First-principles data

crystal & space group & case & theory & remark & result \\
\hline
(110) SnCdPb₂Te₄ surface & #99 & d_slab = 6.3 Å & HSE06 & - & calculated bandgap energy 0.68 eV \\
(010) ordered Hf₀.₅Ti₀.₅NbO₄ surface & #35 & d_slab = 10.1 Å & r2SCAN & - & ionization potential 4.00 eV \\
(101) YLa₄Mg₅ surface & #123 & d_slab = 11.4 Å & r²SCAN+SOC & - & D(E) averaged from about 0.2 eV below to about 0.2 eV above EF 1.066 states/eV per atom \\
Bi2Sb2As3P & Cm & - & MS-PBEl & doubtful: it includes the strain energy of another functional's geometry & E_form 0.05 eV/atom \\
Na2AgPbCl6 & R3 & neutral Cl vacancy (site 1 of 2), 30-atom cell, from the pure elements & HSE06 & doubtful: it includes the strain energy of another functional's geometry & E_form 0.31 eV \\
NiZr₁₂Si₁₁ & #44 & - & LDA & - & D(E) averaged from about 0.4 eV below to about 0.4 eV above EF 0.456 states/eV per atom \\
MgZn4Se5 & I-4 & (100) surface, 18.0 Å film & LDA & - & calculated bandgap energy 0.89 eV \\
Pd₅NiSi₃ & #38 & - & r2SCAN & doubtful: the cell and its end members may not have kept one structure & enthalpy of mixing ΔH_mix from the P-62m end members Pd₂Si and Ni₂Si 54.57 meV per atom \\